{"formula": "orthorhombic GaB2N3", "sg": "Imm2", "case": "(100) slab, 8.2 Å thick film", "xc": "PET-OMat-S (machine-learned potential)", "surface formation energy [J/m2]": 1.41}
{"formula": "cubic VCoSi", "sg": "F-43m", "case": "(110) slab, 7.7 Å thick film", "xc": "GGA-PBE", "vacuum work function [eV]": 4.38}
{"formula": "Sc3AlN4", "sg": "R-3m", "xc": "GGA-PBEsol", "ΔHf [eV per atom]": -1.87}
{"formula": "CdSnO3", "sg": "C2/m", "xc": "PBE+D3", "remark": "doubtful", "hole effective mass (harmonic mean over directions) [m_e]": 1.285}
{"formula": "rhombohedral Co6NiPdSi8", "sg": "R3", "xc": "GFN1-xTB (tight binding)", "polycrystalline shear modulus in the Voigt-Reuss-Hill approximation [GPa]": 55.54, "Hill Young's modulus EH [GPa]": 149.4, "single-crystal elastic constant C11 [GPa]": 244.4, "single-crystal elastic constant C12 [GPa]": 133.0, "single-crystal elastic constant C13 [GPa]": 125.2, "single-crystal elastic constant C33 [GPa]": 202.2}
{"formula": "orthorhombic Ru2CoCuAl2", "sg": "Cmmm", "xc": "MACE-MPA-0 (machine-learned potential)", "volume [Å³ per atom]": 12.9}
{"formula": "Cs2ClBr", "sg": "P4/mmm", "case": "S substituting for Br, under +1.2% of biaxial strain in the (001) plane, 1 in 8", "xc": "GGA-PBEsol", "total magnetic moment per cell [μB]": 1, "largest on-site spin moment [μB]": 0.419}
{"formula": "D023 HfAl3", "sg": "I4/mmm", "case": "Ta substituting for Hf, 10% Ta", "xc": "GGA-PBEsol", "DOS near EF (about ±0.4 eV) [states/eV per atom]": 0.290}